Simulation summary

* cubic MoNaO3 [Pm-3m]: r2SCAN meta-GGA (remark: doubtful: it includes the strain energy of another functional's geometry) energy relative to the R-3c structure 7.73 meV/atom
* rhombohedral BiLiO3 [R-3]: MACE-MPA-0 (machine-learned potential) energy relative to the R-3c structure -2.37 meV/atom
* cubic AlCl3 [Pm-3m]: DFT (PBE) energy relative to the R-3c structure 144.0 meV/atom
* orthorhombic AlYO3: optB88-vdW energy relative to the R-3c structure -27.82 meV/atom
* A-type Y2O3 [P-3m1]: DFT (PBE) energy relative to the R-3c structure 19.74 meV/atom
* β-Ga2O3: SevenNet-l3i5 (machine-learned potential) energy relative to the R-3c structure -30.44 meV/atom
* tetragonal ScYO3 [I4/mcm]: MACE-MPA-0 (machine-learned potential) energy relative to the R-3c structure 101.9 meV/atom
* rhombohedral Sc2O3 [R-3]: DFT (PBEsol) energy relative to the R-3c structure 51.81 meV/atom
* monoclinic NbLiO3 [C2/m]: r2SCAN meta-GGA energy relative to the R-3c structure 27.78 meV/atom
* trigonal InF3 [P321]: PET-MAD-S 1.6 (machine-learned potential) energy relative to the R-3c structure 26.75 meV/atom
* orthorhombic InLaO3 [Imma]: DFT (PBEsol) energy relative to the R-3c structure -13.24 meV/atom
* LaAlO3 [Imma]: LDA (VWN) (remark: doubtful: it includes the strain energy of another functional's geometry) energy relative to the R-3c structure -0.06 meV/atom